Calculated properties

r2SCAN0 gives In substituting for Sn (site 2 of 2) in Hf3Sn2S5Se5 [P3m1] (1 in 6) (remark: doubtful: the run may have ended in a false, metastable or unconverged electronic or spin state) a theoretical widest gap near the Fermi level of 1.205 eV, a net spin moment of the cell of 0.000 μB and a largest spin moment on one atom of 0.000 μB. DFT (PBEsol) predicts that tetragonal SiTe4Tl2Zn [I-42m, tetragonal] has a lowest optical phonon at the zone centre (negative if imaginary) of 24.86 cm⁻¹. BLYP predicts that a neutral Zn vacancy (site 2 of 4) in Mg3IrZn8 [Cm] (36-atom cell, from the pure elements) (remark: doubtful: it includes the strain energy of another functional's geometry) has a formation energy of 0.65 eV. PBEsol+DMFT gives S replacing B in orthorhombic B2GeMn5 [Fmmm, orthorhombic] (1 out of 8) a largest lasting moment of a d shell in the paramagnet of 2.348 μB and a largest instantaneous moment of a d shell of 2.876 μB. DFT (LDA) gives As replacing Te (site 1 of 2) in triclinic Ge6S3SeTe2 [P1, triclinic] (1 out of 4) a substitution energy of 0.19 eV. hybrid DFT (HSE06) predicts that Cd replacing Al in tetragonal AlGeY [I4/mmm, tetragonal] (1 out of 10) has a density of states within about 0.4 eV of the Fermi level of 0.339 states/eV per atom. DFT (r2SCAN) predicts that the trigonal BiCu2Sn (10-10) surface [P-3m1, trigonal] (d_slab = 7.3 Å) has a work function of 4.34 eV. HSE06+D3(BJ) predicts that a 2D form of monoclinic O6Sb2U [C2/m, monoclinic] (2 layers thick) has an ionization potential of 6.51 eV. DFT (r2SCAN) predicts that monoclinic OTi2Zn [P2_1/m, monoclinic] has a lattice constant a of 2.910 Å, a lattice constant b of 4.083 Å and a lattice constant c of 8.524 Å. DFT (LDA) gives Te replacing In in wurtzite InSb [P6_3mc, hexagonal] (x_Te = 5.56%) (remark: doubtful) a net spin moment of the cell of 0.257 μB and a largest spin moment on one atom of 0.083 μB. SG4 gives the orthorhombic CaClCs2I3 (010) surface [Immm, orthorhombic] (d_slab = 15.1 Å) an electron affinity of 1.61 eV. PET-OMAD-S (machine-learned potential) gives the ε-NTi2 (110) surface [P4_2/mnm, tetragonal] (d_slab = 3.5 Å) a surface energy of 2.33 J/m². DFT (r2SCAN) gives neutral antisite vanadium on the Ga sublattice in tetragonal CGa2V6 [I4/mmm, tetragonal] (36-atom simulation cell) a mean outward shift of the defect site's first shell of neighbours of -0.019 Å and a largest shift of a host atom of 0.103 Å. vdW-DF3-opt2 predicts that the trigonal Cu5In4Ni3 (10-10) surface [P-3m1, trigonal] (d_slab = 11.1 Å) has a theoretical band gap of 0.00 eV. DFT (PBEsol) gives the tetragonal MoNb (100) surface [P4/nmm, tetragonal] (d_slab = 6.8 Å) a work function of 4.62 eV. hybrid DFT (HSE06) gives Pt replacing Au (site 1 of 2) in rhombohedral Au4Ba8Rh [R-3m, rhombohedral] (1 out of 8) a density of states within about 0.4 eV of the Fermi level of 0.623 states/eV per atom.